Calculated properties

Crystal & System & Theory & Remark & Average ICOHP of the S-Ti bonds for added S coordinated to 2 Ti [eV] & avg. S-Ti bond order from ICOBI, added S on 2 Ti \\
\hline
S/TiN(100) with 5.6 S atoms nm⁻² adsorbed on the originally clean surface & 0.71 nm² cell & r²SCAN+rVV10 & a rebuilt layer, which a real surface needn't reach; from a provisional projection & -4.00 & 0.98 \\